Calculated properties

## Ba$_3$MgO$_4$ [P6$_3$/mmc]
r²SCAN results
remark: doubtful: the cell and its end members may not have kept one structure
ΔE$_{mix}$ vs. P63/mmc BaO and P63/mmc MgO: 357.3 meV atom⁻¹